Calculated properties

- CoSi2-on-CoSi2(111) thermal ALD (Si-terminated starting surface, Co(CH2CHCH2)(CO)3 pulse then SiH2Cl2 pulse), doses: 10 Pa for 2 s then 100 Pa for 10 s, with 5 s purges: a mean-field microkinetic model on r²SCAN+rVV10//rev-vdW-DF2 (worse than guessing on published processes) (remark: this model missed its lab check; growth from the precursor alone may be false; the model has no sink for the precursor's carbon, so any that stays limits growth; saturation is unsure, as dense layers rebuild the surface; unlimited, CVD-like growth from an endless supply of gas, off the film's composition, with solid C favoured) net GPC (Co, 300 °C) 2.6 atoms/nm², net GPC (Si, 300 °C) 0.050 atoms/nm², net GPC (Co, 400 °C) 8.2 atoms/nm², net GPC (Si, 400 °C) 1.6 atoms/nm²